DFT results

- encounter complex of the gas-phase protolysis VOCl₃ + HN(CH₃)₂ → VO(N(CH₃)₂)Cl₂ + HCl, spin-zero state: ωB97X-D3(BJ) H-Cl internuclear distance for the bond formed in going from reactants to products 2.48 Å, Mayer bond order (MBO) of the H–Cl bond created during the reaction 0.03
- hydroxylated α-Al₂O₃(0001) with 15.3 bridging OH per nm², reaction O-H* + AlHMe2 → O-AlMe2* + H2 (first ligand exchange), 1.37 nm² surface cell: rev-vdW-DF2//r²SCAN+rVV10 (remark: not checked against measurements; other bonds change too) reaction energy from separated reactants to separated products -1.93 eV, energy of the adsorbed products relative to the separated reactants, prior to desorption -2.02 eV, volatile by-product desorption energy 0.09 eV
- breaking of the Hf–O bond of cluster Hf(OH)₃–OY(OH)₂(H₂O) (model of doped or mixed HfO₂) by OH⁻ ions in water, 3 extra explicit H2O, [etchant] = 1 M, hydrolysis pathway: PBE0-D3(BJ)/SMD//B3LYP-D4 (remark: this method missed its lab check; the metal has fewer neighbors than in many solids, so may react far more easily than its film; the metal may hold too few waters; ωB97M-V's barriers on metals are below measured ones; forms with a further bridge, which can be much lower, were left out) ΔG‡ at 25 °C (maximum rise in G from the reactants or any prior minimum) 54.5 kJ mol⁻¹, log10 of the per-bond transition state theory rate in s⁻¹ at 25 °C in 1 M etchant 3.2
- Si-H bond of SiH₂(SiH₃)-H, a model cluster for silicon, oxidized by aqueous H₂O₂ in the presence of HF, 3 extra explicit H2O, preassociated etchant at 1 mol/L, multistep oxidation: ωB97M-V/SMD//B3LYP-D4 (remark: this method missed its lab check; the change with temperature is unreliable) ΔG‡ at 80 °C (maximum rise in G from the reactants or any prior minimum) 148.3 kJ mol⁻¹, log10 k (Eyring, per bond, k in s⁻¹, 80 °C, 1 M preassociated etchant) -9.1
- zinc blende CdS in F4̄3m, Pt substituting for Cd (Pt(Cd)): DD-RSH-CAM nearest-neighbor Pt-S distance (charge state +1) 2.39 Å, off-center displacement of Pt (charge state +1) 0.03 Å, nearest-neighbor Pt-S distance (charge state 0) 2.40 Å, off-center displacement of Pt (charge state 0) 0.26 Å, nearest-neighbor Pt-S distance (charge state -1) 2.33 Å, off-center displacement of Pt (charge state -1) 0.84 Å
- amorphous InGaZnO₄ with 6.9 OH groups/nm², C atom (bonded to 3 H and N; one of 6 alike) of intact adsorbed In(NMe2)3, adsorbed at a surface density of 0.86 × 10¹⁴ per cm²: r²SCAN on r²SCAN+rVV10 geometries (remark: one small patch, and a learned potential made the glass; the surface is metastable, as it has a lower form) ground-state QTAIM charge of C 0.31 e, net Bader charge of the core-ionized carbon atom, core-hole charge included -0.78 e, Bader electrons gained by the adsorbate upon core-hole creation (overestimates the charge transfer) 0.15, spread of the C 1s initial-state shifts across like atoms (highest minus lowest) 0.50 eV
- HfSiO₄ in I4₁/amd, B substituting for Si adjacent to B substituting for Si (B(Si)–B(Si)), charge -1, spin 1/2, about C1 symmetry, nucleus: Si with 4 O at 1.62 to 1.63 Å, 3.21 Å from the atom with the most spin: r²SCAN on HSE06 geometries (remark: this charge is never the stable one; the isotropic part lacks core polarization) ²⁹Si isotropic hf coupling (Axx + Ayy + Azz)/3 1.42 MHz, ²⁹Si anisotropic HFCC A_aniso (A∥ = A_iso + 2A_aniso) -0.32 MHz
- aqueous cleavage of the Si-O bond of the silicon oxynitride cluster model Si(NH₂)₂(OH)-OSiH₃ by two HF, associative reaction path, 1 M etchant as a preformed complex, 3 added explicit waters: PBE0-D3(BJ)/SMD//B3LYP-D4 (remark: this method missed its lab check; probably overstates the barrier, as another protonated group would leave first) Gibbs energy of activation at 25 °C taken as the largest increase from the reactants or any preceding minimum on or off the reaction path 82.3 kJ mol⁻¹, log10 k (Eyring, per bond, k in s⁻¹, 25 °C, 1 M preassociated etchant) -1.6
- MgZn7Se8 in F-43m, W on Zn's site, an ordered alloy, on the 4b site with 4 Se neighbours at a mean 2.47 Å: DFT-HSE06 (remark: spin-orbit coupling matters here, and is left out; less sure for a partly filled d or f shell; the host's gap may be too narrow) E(2+/+) - E_VBM 1.27 eV, E_CBM - E(2+/+) 1.22 eV, E(+/0) - E_VBM 1.87 eV, donor ionization energy (+/0) 0.62 eV
- Al atom adsorbed on Mo(110) at an Al precoverage of 14.3 nm⁻², 1.12 nm² surface supercell: rev-vdW-DF2 Bader charge on the adsorbate (net) 0.10 e, ΔWF on adsorption -0.12 eV, largest harmonic frequency of the adsorbed species 223 cm⁻¹
- amorphous multicomponent oxide with In, Ga and Zn cations in a mole ratio of 2:3:1, Zn atom (bonded to 4 O; 2.46 Å from the defect) at interstitial H (charge +1; as a hydroxyl; nearest metals Zn at 2.5 Å, Ga at 2.6 Å, In at 2.6 Å, In at 2.7 Å and In at 2.7 Å): DFT-r2SCAN (remark: such values missed their lab check; a learned potential made the glass) ⁶⁷Zn quadrupole coupling C_Q (eQV_zz/h) 24.6 MHz, EFG asymmetry parameter η 0.74
- amorphous In-Ga-O with In:Ga = 1:1, Ga atom (bonded to 4 O; 1.98 Å from the defect) at an O vacancy (charge +2; the missing O was bonded to 3 Ga; nearest metals Ga at 2.0 Å, Ga at 2.2 Å, Ga at 2.3 Å, Ga at 3.2 Å and In at 3.5 Å): HSE06 on r²SCAN geometries (remark: such values missed their lab check; a learned potential made the glass) ⁷¹Ga QCC (C_Q) 30.3 MHz